Compound & Symmetry & System & Theory & Remark & Result \\
\hline
CHNC* → CH* + CN* over Ni-terminated δ-Ni$_2$Si (100) (b < a < c) & - & - & RPBE//rev-vdW-DF2 & - & activation barrier from the adsorbed reactant 0.85 eV \\
gas-phase dissociative electron attachment e⁻ + Si(vinyl)F2 → Si(vinyl)F⁻ + F & - & - & B2GP-PLYP-D3(BJ)//ωB97X-D3(BJ) & not checked against measurements & thermochemical threshold energy at 0 K 4.37 eV \\
H/Si(001)-(2×1) (fully covered apart from the reacting sites) & - & band of the Si-H stretch of SiH bonded to Ge and two Si (one mode per cell) at the reacting site after the step Si2H6(g) → Si2H5* + H* (at the two atoms of one dimer (bare Si and bare Ge)), slab model with a cell area of 2.4 nm² & r2SCAN+rVV10 & not checked against measurements; this method's intensities are noisy on Si and Ge, and weak ones by twofold or more; the product may have lower forms & infrared intensity (per cell, field normal to the surface) 13 km/mol \\
reaction Ru(Me-amd)* → Ru(CH3NC(CH3)NCH2)* + H* on Ru(0001) & - & Me-amd: N,N'-dimethylacetamidinate & r2SCAN+rVV10//rev-vdW-DF2 & the same calculation in rev-vdW-DF2 missed its lab check & activation barrier from the adsorbed reactant 0.25 eV \\
one H substituting for O in amorphous In-Ga-Zn oxide (In:Ga:Zn = 1:4:1) & - & defect charge +1, H bridging Zn and In at 1.72 and 1.90 Å respectively, H to nearest O 2.67 Å & r2SCAN meta-GGA & a learned potential made the glass; this method's wavenumbers just missed their lab check & highest harmonic wavenumber of H 1424 cm-1; Bader charge of H -0.44 e \\
CNC(CH3)(O)NC on the (111) surface of rhodium & - & - & r2SCAN+rVV10//rev-vdW-DF2 & the same calculation in rev-vdW-DF2 missed its lab check; the slab's lower magnetic state isn't used & formation energy (against CH4(g), NH3(g), H2O(g) and H2(g)) 6.92 eV \\
bare (110) face of tungsten & - & reaction Hf(NMe2)4 → Hf(NMe2)3* + NMe2* (Hf(NMe2)4 = tetrakis(dimethylamido)hafnium) at a full inhibitor layer of ethanol (bound by EtOH → C2H5O* + ½ H2; 6.7 per nm²), 1.48 nm² periodic slab model & r2SCAN+rVV10 & the inhibitors move aside, over an unknown barrier & Bader charge of the reacting W atom at the transition state 0.43 e; Bader charge of the reacting Hf atom at the transition state 2.35 e; Bader charge of the reacting N atom at the transition state -1.12 e \\
a-InGaZnO$_4$ at a low density of 4.75 g/cm³ & - & Zn atom (bonded to 4 O; 3.11 Å from the defect) at an O vacancy holding one H (charge -1; as H on metal; the missing O was bonded to 2 In and 1 Ga; nearest metals Ga at 1.9 Å, In at 2.0 Å, In at 3.1 Å, Zn at 3.1 Å and In at 3.8 Å) & r2SCAN meta-GGA & not checked against measurements; a learned potential made the glass; it may ionize in a larger cell; metals trap two of the electrons, and in HSE06 such forms are almost never as stable as charge +1; without the cell's charged background, about 0.2 eV higher per unit of positive charge; with the core hole its sign may differ & initial-state Zn 1s binding-energy shift (relative to its element's mean in the defect-free film) -0.41 eV; initial-state Zn 1s binding-energy shift (relative to the same atom without the defect) -0.25 eV \\
Ca and Zr co-doped wurtzite Al$_{0.75}$Sc$_{0.25}$N (4.17% and 4.17% of cation sites, respectively) & - & fully relaxed Al$_{32}$Sc$_{12}$Zr$_2$Ca$_2$N$_{48}$ supercell, one special quasi-random structure & DFT (PBEsol) & - & longitudinal sound speed along c at open circuit 8.50 km/s \\
the gas-phase reaction Cu(allyl)2 → Cu(allyl) + allyl & - & - & ωB97M(2)//PBE0-D3(BJ) & not checked against measurements & bond dissociation enthalpy at 298 K 169.5 kJ/mol \\
CN adsorbed on Al-terminated γ-TiAl(110) & - & - & rev-vdW-DF2 & this method missed its lab check & formation energy (against CH4(g), NH3(g) and H2(g)) 1.34 eV \\
gas-phase reaction Ti(NMe2)3(OPh) → Ti(NMe2)3 + OPh & - & - & a collision-limit estimate on CCSD(T)//PBE0-D3(BJ) & not checked against measurements & log10 of an upper bound on the high-pressure rate constant in s⁻¹ (200 °C) -24.9; log10 of an upper bound on the high-pressure rate constant in s⁻¹ (300 °C) -17.1; log10 of an upper bound on the high-pressure rate constant in s⁻¹ (400 °C) -11.6 \\
Cu(100) with 1.0 I per nm² on its terrace & - & etch step *CuI + *I → CuI2(g) (the Cu is an adatom, and takes I from the terrace), 1.01 nm² cell & rev-vdW-DF2//r2SCAN+rVV10 & not checked against measurements; a higher saddle may lie on the way; its electronic state is in doubt; the open-shell product is less sure & overall barrier (largest rise from any state to a later one, desorption included) 3.77 eV \\
otherwise clean Al0.5Ga0.5N(10-10) & - & reaction H* + H* → H2(g) (recombinative desorption) at two bonded surface atoms (Ga-H and N-H), 1.27 nm² cell & transition-state theory on rev-vdW-DF2//r2SCAN+rVV10 & r2SCAN+rVV10 missed its lab check on barriers; one random arrangement of the alloy & log10 of the rate constant of crossing the barrier in s⁻¹ (700 °C) 1.7; log10 of the rate constant of crossing the barrier in s⁻¹ (900 °C) 3.7; log10 of the rate constant of crossing the barrier in s⁻¹ (1100 °C) 5.1 \\
5-layer stack of GaS in AbbA BccB AbbA BccB AbbA stacking & - & stacking listed bottom to top, anions in uppercase & optB86b-vdW & not checked against measurements & spacing between the facing atomic planes of layers 1 and 2 (from the bottom) 3.124 Å; spacing between the facing atomic planes of layers 2 and 3 (from the bottom) 3.121 Å; spacing between the facing atomic planes of layers 3 and 4 (from the bottom) 3.121 Å; spacing between the facing atomic planes of layers 4 and 5 (from the bottom) 3.124 Å \\
α-quartz SiO2 & P3221 & interstitial Si, charge +1, spin 1/2, about C1 symmetry, nucleus: O with 3 Si at 1.74 to 1.85 Å, 1.85 Å from the atom with the most spin & r2SCAN on HSE06 geometries & the state is in doubt; in a test radical the isotropic part was over 25% off the all-electron value & isotropic ¹⁷O hyperfine coupling a -37.6 MHz; axial ¹⁷O hyperfine coupling b (A∥ = a + 2b) -4.53 MHz \\
Al[CH$_3$CH(CH$_2$)CH$_3$]3 adsorbate on the Al-terminated Al$_3$Ta(110) slab & - & - & detailed balance with unit sticking on rev-vdW-DF2 & this method missed its lab check on binding energies; some starts fell apart, so it may be short-lived & log10 of the desorption rate constant in s⁻¹ (200 °C) 6.9; log10 of the desorption rate constant in s⁻¹ (300 °C) 9.0; log10 of the desorption rate constant in s⁻¹ (400 °C) 10.5 \\
amorphous Si$_3$N$_4$ surface with 4.3 NH$_2$ nm⁻² and 4.3 NH nm⁻² & - & reaction Mo(PhEt)2 → Mo(PhEt)* + PhEt (Mo(PhEt)2 = bis(ethylbenzene)molybdenum), lateral cell area 1.16 nm², under 10 Pa of gas & transition-state theory on rev-vdW-DF2//r2SCAN+rVV10 & this method missed its lab check on sticking probabilities; a lower path may exist; a structure isn't fully relaxed; an upper limit; crowded by its periodic images; from a constrained structure, not a true saddle; its edge-sharing tetrahedra may be unusually reactive; one patch of a glass that a learned potential made; the slab has a lower form; with estimated vibrations & log10 of the net rate per site in s⁻¹, ignoring competing reactions (150 °C) -15.1; log10 of the net rate per site in s⁻¹, ignoring competing reactions (250 °C) -12.8; log10 of the net rate per site in s⁻¹, ignoring competing reactions (350 °C) -11.2; log10 of the net rate per site in s⁻¹, ignoring competing reactions (450 °C) -10.0 \\
H-decorated Σ11 (113)[1$\bar{1}$0] STGB of FCC Ir & - & solute concentration per unit boundary area: 1.17 nm⁻² & RPBE & the same calculation in r2SCAN missed its lab check & segregation energy from its most stable site in bulk Ir (negative if bound) (most stable site) -0.39 eV \\
gas-phase reaction SbH2(NiPr2) → SbH2(NHiPr) + propene & - & - & ωB97M-V//PBE0-D3(BJ) in PySCF & not checked against measurements & reaction enthalpy at 298 K 62.7 kJ/mol \\
the second intermediate in the aqueous cleavage of the Hf-O bond of Hf(OH)3-OTi(OH)3 (a cluster model of doped or mixed HfO2) by HCl & - & 3 further explicit waters, etchant at 1 mol/L, its parts already together, a path on which the metal first binds the new group; at this point: with the bond whole and a new group other than water on the metal & ωB97M-V/SMD//B3LYP-D4 & - & Hf-O Wiberg bond order (bond to the leaving group) 0.42; intrinsic atomic orbital charge on the central Hf 1.62 e; intrinsic atomic orbital charge on the leaving O -0.80 e; Hf-Cl Wiberg bond order (new bond) 0.73 \\
gaseous SnMe2(OMe)2 & - & name: dimethoxodimethyltin & ωB97M-V without VV10//ωB97X-D3(BJ) & not checked against measurements & mean static electronic polarizability 14.4 Å³ \\
rutile TiO$_2$ supercell (8 formula units) containing 1 oxygen vacancy and 2 Ga substituting for Ti & - & (110) layer lattice-matched by strain to RuO$_2$, lowest in energy of the arrangements tried, space group P1, parent rutile cell axes with a ≤ b, single domain under constant strain at 0 K & r2SCAN+rVV10 with PBEsol's Born charges and ε∞ & this method missed its lab check; for one orientation of the dopants; the cell is polar, so this may be a frozen ferroelectric's response; undoped rutile TiO2 comes out much too soft & permittivity between fields of ±1 MV/cm (normal to the film) 94.4; polarization induced by 1 MV/cm (normal to the film, in the stiffer sense) 6.19 μC/cm²; energy density stored at 1 MV/cm (normal to the film, in the stiffer sense) 2.93 J/cm³ \\
oxidation of the Si-Si bond in the SiGe cluster model SiH$_2$(OH)-Si(GeH$_3$)$_3$ by aqueous H$_2$O$_2$ & - & with 3 extra water molecules treated explicitly, 1 mol L⁻¹ etchant, oxidation via a multistep mechanism & r2SCAN-D4/SMD//B3LYP-D4 & this method missed its lab check & Gibbs energy barrier at 25 °C (largest rise from the reactants or any minimum reached first) 65.2 kJ/mol; log10 of the Eyring rate per bond in s⁻¹ (25 °C, 1 mol/L of etchant) 1.4 \\
gaseous CoOBr2 & - & name: dibromooxocobalt & PBE0-D3(BJ)//ωB97X-D3(BJ) & - & electronic energy of the sextet relative to the quartet 0.32 eV \\
adsorbate-free Mo (110) facet & - & surface Mo atom (bonded to 10 Mo, and to C and O of the adsorbate; 0.1 Å above the adsorbate-free surface's top heavy atom; one of 2 alike) beside intact adsorbed CO, adsorbed at a surface density of 0.89 × 10¹⁴ per cm² & RPBE ΔSCF on r2SCAN+rVV10 geometries & - & core-level Mo 3d5/2 binding energy (from the Fermi level, calibrated to one measured line) 227.80 eV; core-level Mo 3d5/2 binding-energy shift (relative to the substrate's own line) -0.10 eV \\
trimolybdenum silicide & No. 223 & isolated 0.78 nm thick (110) slab, 9 atomic planes thick, silicon outermost on each side & PBEsol on rescaled r2SCAN geometries & this method missed its lab check on elements' work functions & work function 4.57 eV \\
a-In-Zn-O (cation ratio In:Zn = 5:1) & - & O atom (bonded to 3 In and 1 Zn; 3.58 Å from the defect) at interstitial H (charge -1; as a hydroxyl; nearest metals In at 2.4 Å, In at 2.7 Å, In at 2.7 Å, In at 2.7 Å and In at 2.8 Å) & r2SCAN meta-GGA & such values missed their lab check; a learned potential made the glass; it may ionize in a larger cell; metals trap two of the electrons, and in HSE06 such forms are almost never as stable as charge +1 & quadrupole coupling C_Q of ¹⁷O -2.67 MHz; field-gradient asymmetry η 0.79 \\
sapphire (aluminum oxide) & - & Ar$_\text{i}$ center & r2SCAN with HSE06 band edges & the carriers may be the host's own; a lower state may be missing; the guest may have taken a host atom's site & zero phonon line (electron capture at charge +2) 5.48 eV; relaxation energy (electron capture at charge +2) 5.68 eV \\
amorphous In-Zn oxide (In:Zn = 1:1) & - & In atom (bonded to 6 O; 2.76 Å from the defect) at interstitial H (charge -1; as H on metal; nearest metals Zn at 1.6 Å, In at 1.9 Å, Zn at 2.4 Å, Zn at 2.7 Å and In at 2.8 Å) & r2SCAN meta-GGA & not checked against measurements; a learned potential made the glass; usually not the lowest form at this charge; without the cell's charged background, about 0.2 eV higher per unit of positive charge; with the core hole its sign may differ & initial-state In 1s binding-energy shift (relative to its element's mean in the defect-free film) -0.23 eV; initial-state In 1s binding-energy shift (relative to the same atom without the defect) 0.04 eV \\
A7 P & R-3m & r2SCAN structure & LAK & without dispersion, so weakly bound layers or chains may lie too far apart & ballistic conductance per area (across the (0001) plane) 0.116 ×10¹⁵ S/m²; ballistic conductance per area (across the (10-10) plane) 0.149 ×10¹⁵ S/m²; ballistic conductance per area (across the (11-20) plane) 0.152 ×10¹⁵ S/m²; ballistic conductance per area (across the (10-11) plane) 0.149 ×10¹⁵ S/m² \\
amorphous In-Ga-Zn-O (In:Ga:Zn = 4:1:1) & - & In atom (bonded to 5 O; to 4 O without the defect; 3.90 Å from the defect) at an O vacancy holding one H (charge +1; as H on metal; the missing O was bonded to 4 In; nearest metals In at 2.0 Å, In at 2.1 Å, In at 2.2 Å, In at 2.8 Å and In at 3.7 Å) & LAK on r2SCAN geometries & such values missed their lab check, which had only other elements; a learned potential made the glass & quadrupole coupling C_Q of ¹¹⁵In -308 MHz \\